Calculated properties

TlCu₂I₃ (Cmcm, No. 63) was studied in r²SCAN+rVV10, averaged at 300 K, where its average hole effective mass equals 0.80 m_e.